DFT results

According to r2SCAN+rVV10, Sr₂(O₂)Cl₂ (C2/m) has a crystal density of 3.57 g/cm3, a formation energy with respect to competing phases of 113 meV per atom and an atomisation energy per atom of 4.48 eV atom⁻¹.
According to DFT-r2SCAN, PrCuSi (P6₃/mmc) has a crystal density of 6.21 g/cm3, a formation energy with respect to competing phases of -38 meV per atom and a total density of states (TDOS) at E_F of 0.41 per eV per atom.
At the DFT-r2SCAN level, Cs₂ZnO₂ (P2₁/c) shows a crystal density of 4.95 g/cm3, a formation energy with respect to competing phases of 40 meV per atom and an atomisation energy per atom of 3.10 eV atom⁻¹.
According to r2SCAN+rVV10, Ba2Ru (Fm-3m) (no spin) has a crystal density of 6.24 g/cm3, an atomisation energy per atom of 3.28 eV atom⁻¹ and a total density of states (TDOS) at E_F of 0.316 per eV per atom.
According to DFT-r2SCAN, Mn4Cu3As4 (P-42m) has a crystal density of 6.79 g/cm3, a formation energy with respect to competing phases of 25 meV per atom, an atomisation energy per atom of 3.58 eV atom⁻¹ and a total density of states (TDOS) at E_F of 0.16 per eV per atom.
At the vdW-DF3-opt2 level, LaThI6 (R3) shows a crystal density of 5.45 g/cm3, a formation energy with respect to competing phases of 127 meV per atom and a total density of states (TDOS) at E_F of 0.93 per eV per atom.
At the DFT-r2SCAN level, Na₉(N₃)Cl₈ (C2/m) shows a crystal density of 2.12 g/cm3 and an atomisation energy per atom of 3.39 eV atom⁻¹.
According to r2SCAN+rVV10, Pb₆HBr₁₃ (C2/m) has a crystal density of 6.44 g/cm3 and an atomisation energy per atom of 2.97 eV atom⁻¹.
At the r2SCAN+rVV10 level, KNO₂ (Imm2) shows a crystal density of 1.98 g/cm3, a formation energy with respect to competing phases of 34 meV per atom and an atomisation energy per atom of 3.87 eV atom⁻¹. In the lab, KNO2 (phase not stated) shows a density of 1.915 g/cm³ (specific gravity).
According to DFT-r2SCAN, ScRe₂SiC (Cmcm) has a crystal density of 10.22 g/cm3, a formation energy with respect to competing phases of 96 meV per atom, an atomisation energy per atom of 6.68 eV atom⁻¹ and a total density of states (TDOS) at E_F of 0.43 per eV per atom.
According to DFT-PBE, ZrS (P4/nmm) has a crystal density of 5.69 g/cm3, a formation energy with respect to competing phases of 183 meV per atom, an atomisation energy per atom of 6.11 eV atom⁻¹ and a total density of states (TDOS) at E_F of 0.72 per eV per atom.
At the DFT-r2SCAN level, YUO₄ (P4/mmm) shows a crystal density of 8.56 g/cm3, a formation energy with respect to competing phases of 17 meV per atom, an atomisation energy per atom of 7.26 eV atom⁻¹ and a total density of states (TDOS) at E_F of 0.16 per eV per atom.
According to r2SCAN+D4, Al₂TeSe (P3̄m1) has a crystal density of 3.83 g/cm3 and a formation energy with respect to competing phases of 51 meV per atom.
According to DFT-r2SCAN, Cs4CdO3 (C2/c) has a crystal density of 5.07 g/cm3, a formation energy with respect to competing phases of -20 meV per atom and an atomisation energy per atom of 2.75 eV atom⁻¹.
According to DFT-r2SCAN, TaAsS₂ (R3̄m) has a crystal density of 6.04 g/cm3, a formation energy with respect to competing phases of 18 meV per atom, an atomisation energy per atom of 5.07 eV atom⁻¹ and a total density of states (TDOS) at E_F of 0.50 per eV per atom.
According to DFT-r2SCAN, RhCu₆Au (Fm3̄m) has a crystal density of 11.25 g/cm3, an atomisation energy per atom of 4.04 eV atom⁻¹ and a total density of states (TDOS) at E_F of 0.441 per eV per atom.